Formula & Space group & Case & Functional & Remark & Result \\
\hline
tetragonal RhPtIn4 (101) & P4/mmm, no. 123 & terminated by 2 In over RhPt & DFT-r2SCAN & - & azimuthally averaged tensile surface stress 0.4 N/m \\
monoclinic AgSnO(AsO4) & C2/c, no. 15 & Vac_Ag center, reservoirs: phases into which the host would decompose & r2SCAN with HSE06 band edges & further charges may be stable & formation energy ΔEf with the Fermi level at the center of the bandgap 0.85 eV \\
SrSnSi3O9 & P-6c2 & Sr vacancy & r2SCAN with HSE06 band edges & further charges may be stable & number of unpaired electrons in the -1 charge state 1; number of unpaired electrons in the -2 charge state 0.00 \\
tetragonal Tb2CoGa8 (113) & P4/mmm, no. 123 & terminated by 2 Ga over TbGa & DFT-r2SCAN & - & Δz of surface Ga (positive away from the slab center) 0.00 angstrom \\
Y3Rh2Si3 & Cmcm & dilute Ga solute & DFT-r2SCAN & it replaces Si; with a chemical potential of -1.31 eV for the replaced atom & ΔH_sol (elemental solute reference) -0.86 eV \\
tetragonal Zn3BeTe4 & I-42m, no. 121 & Zn_i center & r2SCAN+rVV10 with HSE06 band edges & further charges may be stable & number of unpaired electrons in the +2 charge state 0.00; number of unpaired electrons in the +1 charge state 1; number of unpaired electrons in the 0 charge state 0.00; number of unpaired electrons in the -2 charge state 0.00 \\
InBr3 & R-3 & Se on Br's site, in the growth that favours it most & r2SCAN+rVV10 with HSE06 band edges & - & formation energy at the VBM for charge state +3 -1.06 eV; formation energy at the VBM for charge state +2 -0.17 eV; formation energy at the VBM for charge state +1 0.16 eV; formation energy at the VBM for charge state 0 1.37 eV; formation energy at the VBM for charge state -1 3.43 eV \\
orthorhombic magnesium silicon phosphide & Pna2_1, no. 33 & Si_P center, 4a site at x = 0.1, y = 0.15, z = 0.4, growth conditions giving the lowest defect formation energy & r2SCAN with HSE06 band edges & - & formation energy ΔEf with the Fermi level at the center of the bandgap 1.72 eV \\